## Ca2VCl6 (No. 12), temperature: 300, mass of: V, mass: 24.3
Boltzmann equation in r2SCAN+U+rVV10, with V's mass set to 24.3 results
remark: without scattering by spins
c-axis lattice thermal conductivity at 300 K from the Boltzmann transport equation in r2SCAN+U with the atomic mass of one element modified: 2.23 W/m-K